First-principles data

Sc6Os7Al16 (Fm-3m, no. 225) by r²SCAN → E_f -0.7 eV per atom
BaRh2SiS6 (P-1, no. 2) by HSE06 → magnetization M 0.0 μ_B/atom